Ni3Fe2Co (Cm) by PBEsol => ⟨d⟩ from the Ni site to its 8 NNs 2.462 angstrom
Rh2Ni4In7Sn (Pm) by r2SCAN => ⟨d⟩ from the Ni site to its 8 NNs 2.652 angstrom
Ni3AuIn5Sn3 (Cm) by r2SCAN => ⟨d⟩ from the Ni site to its 8 NNs 2.688 angstrom